First-principles data

| Compound | Symmetry | Case | Functional | Result |
|---|---|---|---|---|
| A15 chromium metal | - | substitutional Ta (14-fold site), substitution level 1/32 | SOGGA | electronic DOS in a window of about ±0.4 eV centered on the Fermi energy 0.828 states/eV per atom |
| FeNi2 | P-3m1 | neutral Fe-on-Ni antisite, 27-atom cell | DFT (PBEsol) | electronic DOS in a window of about ±0.4 eV centered on the Fermi energy 1.106 states/eV per atom; electron spin polarization in an energy window around EF -38.33 %; cell spin magnetic moment 35.86 Bohr magnetons; largest local magnetic moment (spin contribution) 2.686 Bohr magnetons |
| BaSrPtO3 (barium strontium platinum oxide) | C2/m, monoclinic | - | DFT (PBEsol) | aggregate shear-wave velocity VS 2.537 km s⁻¹; Debye temperature from elastic constants 334.2 K |
| AuSbSnTe3 | P21/m, monoclinic | Cl substitutional on Te (next to 3 Au, 1 Sb and 2 Sn), substitution level 1/12 | HSE06 hybrid DFT | calculated maximum bandgap in the neighbourhood of the Fermi energy 0.573 eV; calculated E_LUMO − E_HOMO 0.000 eV |